| Compound | Space group | Functional | Remark | ΔHf [eV/atom] |
|---|---|---|---|---|
| HfTe | I41md | DFT (r2SCAN) | - | -0.74 |
| AuCsO2 | C2/m | r²SCAN+rVV10 | doubtful: it relaxed to a cell whose proportions differ from the given one's by over 8% | -0.85 |
| Ga2SSe2 | Imm2 | PBEsol+D3 | - | -0.68 |
| F6KNaSn | P312 | r²SCAN+SOC | - | -2.95 |
| MgAl2S4 | R-3m | rev-vdW-DF2 | - | -1.33 |
| BNiRh2Ti | P4/mmm | DFT (PBEsol) | - | -0.42 |
| CN2NbZr2 | I4mm | hybrid DFT (HSE06) | doubtful: it includes the strain energy of another functional's geometry | -1.34 |
| Ag2In2Se3Te | C2 | SCAN+rVV10 | doubtful: it includes the strain energy of another functional's geometry | -0.40 |